Q: What does vdW-DF-cx give for a thin film exposing the (110) face of Ca3 Sr4 (about 10 Å thick ({110} on the underlying cubic axes))?
A: The density of states within about 0.2 eV of the Fermi level is 0.830 states/eV per atom.

Task: estimate the HSE06 result for Hf2 Sc2 Zr1 in #166.
Answer: density of states within about 0.2 eV of the Fermi level 1.158 states/eV per atom

Q: What does r2SCAN give for C1 Hf2 Zn1 in #194?
A: The density of states within about 0.2 eV of the Fermi level is 0.454 states/eV per atom.

Q: What does r²SCAN+SOC give for a NbO-type tungsten mononitride(1 1 0) slab (3.9 Å film)?
A: The density of states within about 0.2 eV of the Fermi level is 0.666 states/eV per atom.

Task: estimate the WC result for a Ba1 Ga1 Ir2 Sn1(1 0 0) slab in #129 (8.9 Å film).
Answer: density of states within about 0.2 eV of the Fermi level 0.525 states/eV per atom

Task: estimate the r²SCAN+rVV10 result for Ta4MoCr in P4/mmm.
Answer: density of states within about 0.2 eV of the Fermi level 1.001 states/eV per atom

Task: estimate the PBEsol result for a Mo1 N1 Ti1(1 0 0) slab in #129 (7.6 Å film).
Answer: density of states within about 0.2 eV of the Fermi level 0.730 states/eV per atom

Q: What does LDA give for ruthenium triiodide (RuI3) in #148?
A: The density of states within about 0.2 eV of the Fermi level is 1.199 states/eV per atom.